Calculations on TiPdNi2Ge2 in P4mm with GGA-PBEsol yield a formation energy of -0.5 eV/atom.